{"formula": "BiNaSr", "case": "(10-10) film, roughly 7 angstroms thick, using the ordered phase's crystallographic axes, outermost strontium atoms replaced by calcium", "xc": "DFT-LDA", "computed E_g^dir [eV]": 0.259}
{"formula": "Al2GaTe3", "sg": "C2/m, monoclinic", "case": "sheet, 1-layer", "xc": "HISS", "computed E_g^dir [eV]": 2.666}
{"formula": "As2Ge2KNa(11-20)", "sg": "P3m1, trigonal", "case": "slab thickness = 3.8 Å", "xc": "HSE06 hybrid DFT", "computed E_g^dir [eV]": 1.556}
{"formula": "PbS(010)", "sg": "P21/m, monoclinic", "case": "slab thickness = 8.0 Å", "xc": "r2SCAN meta-GGA", "computed E_g^dir [eV]": 1.626, "lab value": "bulk PbS (rocksalt, Fm-3m): smallest direct gap 0.41 eV (300 K, direct)"}